Formula & Symmetry & System & Method & Remark & Electron affinity [eV] & observed \\
\hline
Bi₂Sb₂S₃Te₃ & - & two-dimensional (2D) nanosheet & HSE06 hybrid DFT & - & 4.70 & - \\
(010)-oriented Si₃GeSn₂ surface & Imm2, #44 & 8.3 Å film, hydrogen-capped & DFT (PBE) & - & 3.72 & - \\
(112̄0)-oriented AlGa₂As₃ surface & P3m1, #156 & 4.1 Å film & DFT (PBE) & - & 3.62 & - \\
tin monoxide & Pmn2₁, #31 & two-dimensional (2D) nanosheet, 2 layers & r²SCAN+rVV10 & - & 3.08 & SnO (P4/nmm): electron affinity 3.8 eV (printed film about 4 nm thick, UPS) \\
(112̄0)-oriented Ga₂AsBi surface & R3m, #160 & 4.2 Å film & revPBE & - & 3.22 & - \\
HfSSe & P3m1, #156 & two-dimensional (2D) nanosheet, 1 layer & PBE+D3(BJ) & - & 4.98 & - \\
3R-MoSSe & - & two-dimensional (2D) nanosheet, 1 layer & DFT-LDA & doubtful & 4.35 & - \\
(101̄0)-oriented VAlC₂ surface & P6₃mc, #186 & 14.2 Å film & HSE06 hybrid DFT & doubtful: the step to a band edge, which was taken from another method's bands, may not hold here & 5.03 & - \\
(112̄0)-oriented SnZnAsSb surface & R3m, #160 & 8.5 Å film & PW91 & - & 4.34 & - \\
BiSb₅Se₂Te₇ & Cm, #8 & two-dimensional (2D) nanosheet, 1 layer & r²SCAN+rVV10 & doubtful & 4.48 & - \\
Ga₃In₃Se₄S₂ & - & two-dimensional (2D) nanosheet & r2SCAN meta-GGA & doubtful & 4.00 & - \\
(100)-oriented GaIn₂As₃ surface & I4̄m2, #119 & 4.2 Å film & optB88-vdW & - & 3.91 & - \\